Computed values

- (101) surface of α-cristobalite SiO₂ with a single-silanol density of 4.9 nm⁻², Cl atom (bonded to Zr; accepting an H bond from O; one of 4 alike) of intact adsorbed ZrCl4, areal coverage of 0.61 per square nanometer: r2SCAN ΔSCF on r2SCAN+rVV10 geometries (remark: not checked against measurements) Cl 2p3/2 binding energy shift relative to Cl bonded to Zr in gas-phase ZrCl₄ -1.95 eV, ΔBE_initial(Cl 2p3/2) vs. Cl bonded to Zr in ZrCl₄(g) -1.21 eV, screening contribution to the Cl 2p3/2 binding energy shift with respect to Cl bound to Zr in gaseous ZrCl₄ -0.74 eV